First-principles data

CoRh2Al3 (P4/mmm) was studied in DFT-r2SCAN, where its magnetic moment per atom equals 0.08 Bohr magnetons per atom.